When rhombohedral InGe6Te8 [R-3, #148] is calculated with r²SCAN+rVV10, the DOS at EF is 0.50 per eV per atom.
We ran DFT-r2SCAN on orthorhombic dysprosium nickel silicide DyNiSi2 [Cmcm, #63] and found that its DOS at EF is 0.34 per eV per atom.
We ran DFT-r2SCAN on orthorhombic Rh2Pt3Sn intermetallic [Fddd, #70] and found that its DOS at EF is 0.91 per eV per atom.
We ran DFT-r2SCAN on orthorhombic Ga3Sn intermetallic [Cmcm, #63] and found that its DOS at EF is 0.42 per eV per atom.
We ran DFT-r2SCAN on TaNiVS4 [Imma] and found that its DOS at EF is 0.31 per eV per atom.
When 6R-calcium digermanide is calculated with DFT-r2SCAN, the DOS at EF is 0.11 per eV per atom.
We ran DFT-r2SCAN on rhombohedral Sc4RuZnGa2 intermetallic [R-3m, #166] and found that its DOS at EF is 0.44 per eV per atom.
When trigonal PaRu3Ga2 intermetallic [P-3m1, #164] is calculated with DFT-r2SCAN, the DOS at EF is 0.36 per eV per atom.